Q: What does HSE06 give for a (1 0 0)-oriented CsNaHgTe2 surface in I-4m2, No. 119 (11.9 Å slab)?
A: The EA is 3.38 eV.

Task: estimate the r2SCAN+D3(BJ)-ATM result for a (1 0 0)-oriented InGa3Al2P6 surface in C2, No. 5 (17.6 Å slab).
Answer: EA 4.27 eV

Q: What does r2SCAN+rVV10 give for a (1 0 0)-oriented AgZnPO4 surface in I-4, No. 82 (7.7 Å slab)?
A: The EA is 4.59 eV.

Task: estimate the LDA result for the (110) surface of Sr4CaTe5 in I4/mmm (6.6 Å film).
Answer: EA 2.53 eV

Q: What does HSE06 give for a freestanding sheet of WSTe?
A: The EA is 3.64 eV.

Q: What does SOGGA give for a (11-20)-oriented KMg2Cd2As3 surface in R-3m, No. 166 (6.6 Å slab)?
A: The EA is 3.76 eV.

Q: What does rev-vdW-DF2 give for a freestanding sheet of YZnPS in R-3m, No. 166 (layer count 1)?
A: The EA is 5.36 eV.

Q: What does HISS+SOC give for a (0 1 0)-oriented α-Li2IrO3 surface (8.4 Å slab) (remark: doubtful: this k-mesh is coarse for a metal)?
A: The EA is 5.45 eV.